Computed values

Task: estimate the rev-vdW-DF2 result for the bond-breaking step (CH₃)₂NNH₂* → CH₃N(CH₂)NH₂* + H* on oxygen-precovered molybdenum (110), 10.7 O nm⁻² (1.12 nm² cell) (remark: this method missed its lab check on clean surfaces' barriers; the layer has a lower arrangement that the search missed; the barrier may be too high, as the path starts above the reactants' lowest state; the layer rearranges into a higher form than its reference, and a lower one may exist).
Answer: energy of the transition state less that on the clean surface, both relative to the gas 0.91 eV

Task: estimate the rev-vdW-DF2 result for the reaction Ru(CH2CHCH2)2(cod)* → Ru(CH2CHCH2)2* + cod* on Ru(0001) precovered with 10.1 H per nm² (1.59 nm² cell, cod: 1,5-cyclooctadiene) (remark: this method missed its lab check on clean surfaces' barriers; the search may have missed a lower arrangement of the layer; DFT didn't follow the whole path; the clean surface's value is doubtful; it binds differently on the clean surface).
Answer: energy of the transition state less that on the clean surface, both relative to the gas 0.32 eV